Relaxed structures from a DFT study of the reaction MoOCl4* → MoCl4* + O* on Mo(321) precovered with 7.2 CH3 per nm²

They can include metastable forms and reference structures, such as a clean host or a free molecule. Learned potentials proposed many of the starting structures, and made any amorphous part.

A slab (C8H24Mo66), relaxed in rev-vdW-DF2 with the first 30 atoms held:
98
Lattice="9.9571 0 0 -1.9914 11.1768 0 0 0 25" pbc="T T F"
Mo 0 0 6
Mo 7.966 1.863 6
Mo 5.974 3.726 6
Mo 3.983 5.588 6
Mo 1.991 7.451 6
Mo 0 9.314 6
Mo 2.987 0.532 6.841
Mo 0.996 2.395 6.841
Mo 8.961 4.258 6.841
Mo 6.97 6.121 6.841
Mo 4.978 7.983 6.841
Mo 2.987 9.846 6.841
Mo 5.974 1.065 7.683
Mo 3.983 2.927 7.683
Mo 1.991 4.79 7.683
Mo 0 6.653 7.683
Mo 7.966 8.516 7.683
Mo 5.974 10.379 7.683
Mo 8.961 1.597 8.525
Mo 6.97 3.46 8.525
Mo 4.978 5.322 8.525
Mo 2.987 7.185 8.525
Mo 0.996 9.048 8.525
Mo -0.996 10.911 8.525
Mo 3.983 0.266 9.366
Mo 1.991 2.129 9.366
Mo 0 3.992 9.366
Mo 7.966 5.854 9.366
Mo 5.974 7.717 9.366
Mo 3.983 9.58 9.366
Mo 6.988 0.805 10.2
Mo 4.981 2.682 10.227
Mo 2.998 4.53 10.218
Mo 1.015 6.396 10.224
Mo -0.96 8.254 10.211
Mo 6.993 10.111 10.208
Mo 0.032 1.31 11.039
Mo 7.991 3.194 11.053
Mo 5.986 5.037 11.085
Mo 4.019 6.902 11.061
Mo 2.044 8.762 11.07
Mo 0.043 10.635 11.061
Mo 2.979 1.888 11.883
Mo 1.028 3.712 11.917
Mo 8.952 5.591 11.851
Mo 7.01 7.436 11.87
Mo 5.023 9.323 11.889
Mo 3.003 11.168 11.873
Mo 7.979 0.514 12.718
Mo 5.976 2.324 12.706
Mo 2.007 6.055 12.769
Mo 0.059 7.974 12.789
Mo 7.993 9.82 12.754
Mo 3.979 4.236 12.873
Mo 1.01 1.065 13.524
Mo 8.907 2.947 13.452
Mo 5.024 6.743 13.496
Mo 3.012 8.542 13.504
Mo 1.058 10.444 13.466
Mo 7.006 4.795 13.619
Mo 7.933 7.126 14.194
Mo 4.05 1.571 14.285
Mo 0.029 5.296 14.287
Mo 5.981 9.143 14.253
Mo 1.802 3.353 14.383
Mo 3.978 10.929 14.363
H 4.534 4.511 14.797
C 1.146 8.76 14.968
H 0.331 7.983 15.069
C 3.841 3.726 15.283
H 8.241 2.389 15.412
C 7.608 3.32 15.375
H 2.051 8.269 15.44
C 6.212 6.052 15.507
H 0.686 0.604 15.593
H 6.615 2.918 15.63
H 5.188 6.535 15.636
H 4.609 3.03 15.732
H 0.839 9.582 15.657
C 1.05 1.653 15.829
H 6.9 6.778 16.052
H 6.661 10.213 16.069
C 5.562 10.455 16.058
H 7.553 0.367 16.247
C 4.8 0.465 16.233
H 7.958 3.967 16.193
H 3.471 4.282 16.161
C 0.919 4.779 16.238
H 6.162 5.188 16.188
H 3.736 0.758 16.407
H 0.214 2.114 16.378
H 1.867 1.467 16.545
H 1.394 5.751 16.478
H 2.828 10.584 16.559
H 1.55 3.995 16.689
H -0.049 4.701 16.771
H 5.413 1.052 16.936
H 5.106 9.946 16.924
